crystal, case, theory, calculated band-gap energy [eV]
LuOBr, "free-standing 2D crystal, 2L, parallel orientation, Br eclipsing Br", LDA, 3.60